According to DFT-PBE, CsKTeCl6 (F-43m) (+2% uniaxial strain along [110]) has a mass density of 2.861 g/cc, a minimum distance from Cl to its nearest neighbors of 2.559 Å and a maximum distance from Cl to its first-shell neighbors of 2.564 Å. At the DFT-PBE level, Fe₄Co₃Ni (P4/mmm) (P4/mmm order with 50% unlike pairs) shows a mass density of 8.288 g/cc and a ⟨d_NN⟩ of 2.459 Å. According to DFT-r2SCAN, Cs₂AuBiI₆ (P4/mmm) has a mass density of 5.276 g/cc, a ⟨d_NN⟩ of 3.225 Å, a cell parameter a of 6.014 Å, a cell parameter along the c axis of 12.47 Å and a mean Bi-site bond distance (CN = 6) of 3.032 Å. According to DFT-PBEsol, MnAg₃ (Pmm2) has a mass density of 9.729 g/cc, a ⟨d_NN⟩ of 2.814 Å, a cell parameter a of 2.828 Å, a lattice parameter b of 4.655 Å, a cell parameter along the c axis of 4.909 Å and a mean Mn-site bond distance (CN = 12) of 2.835 Å. According to rev-vdW-DF2, ordered Ge₀.₅Sn₁.₅C₃ (R3m) has a mass density of 6.326 g/cc, a ⟨d_NN⟩ of 1.883 Å, a cell parameter a of 3.036 Å, a cell parameter along the c axis of 49.41 Å and a first-shell ⟨d⟩ at the Sn site of 2.339 Å. At the DFT-PBEsol level, Mo₂CrN₃ (R-3c) shows a mass density of 8.575 g/cc, a ⟨d_NN⟩ of 2.093 Å, a cell parameter a of 4.832 Å and a cell parameter along the c axis of 16.43 Å. According to DFT-PBE, HfVSi₂ (Pmmm) has a mass density of 7.738 g/cc, a ⟨d_NN⟩ of 2.635 Å, a cell parameter a of 3.602 Å, a lattice parameter b of 3.846 Å, a cell parameter along the c axis of 4.424 Å and a mean Hf-site bond distance (CN = 12) of 2.806 Å. According to DFT-PBEsol, FeGa₂Se₄ (P-42m) (remark: not the ground state) has a mass density of 5.202 g/cc, a ⟨d_NN⟩ of 2.402 Å, a cell parameter a of 5.408 Å, a cell parameter along the c axis of 5.580 Å and a mean Se-site bond distance (CN = 3) of 2.418 Å. At the PBE+D3(BJ) level, ordered GaSe₀.₂₅S₀.₇₅ (P-6m2) shows a mass density of 4.196 g/cc, a ⟨d_NN⟩ of 2.387 Å, a cell parameter a of 3.650 Å and a cell parameter along the c axis of 31.15 Å. At the DFT-PBEsol level, La₂ScAlO₆ (P4/mmm) shows a mass density of 6.208 g/cc, a ⟨d_NN⟩ of 2.068 Å, a cell parameter a of 3.928 Å, a cell parameter along the c axis of 7.725 Å and a mean Sc-site bond distance (CN = 6) of 1.993 Å. At the DFT-PBEsol level, Zr₂PdNi (P4/mmm) shows a mass density of 8.500 g/cc, a ⟨d_NN⟩ of 2.780 Å, a cell parameter a of 3.197 Å, a cell parameter along the c axis of 6.642 Å and a mean Pd-site bond distance (CN = 14) of 3.022 Å. At the DFT-r2SCAN level, CdZnS2 (P63mc) (P3m1 order with 50% unlike pairs) shows a mass density of 4.485 g/cc and a ⟨d_NN⟩ of 2.385 Å.